Crystal  Symmetry  Method  Result
ordered In₀.₅Al₀.₅Sb₀.₅As₀.₅  R3m  r2SCAN+rVV10  formation energy -0.33 eV per atom
BiZn₂Ta₃O₁₂  P4̄2₁m  r²SCAN  net magnetic moment 0.00 μB per atom
BiMg₁₆Sb₇N₂₄  Pm  r2SCANh  net magnetic moment 0.00 μB per atom
TlBa₆Lu₂Ta₃O₁₈  I4/m  r²SCAN  density 8.23 g/cm³; cohesive energy 6.45 eV/atom
GaAl5Sb2As4  P-4m2  r2SCAN+rVV10  density 4.20 g/cm³; energy above competing phases 28 meV/atom; cohesive energy 3.75 eV/atom
ordered Sn₀.₇₅Ge₀.₂₅S₂  R3̄m  HSE  calculated least direct gap 1.75 eV
(152)-oriented ordered Ga₀.₄Al₀.₆Sb surface  Imm2  r2SCAN+rVV10  surface energy 0.74 J/m²
(0001)-oriented K₂SbOF₅ surface  P3₁  r2SCAN+rVV10  surface energy 0.30 J/m²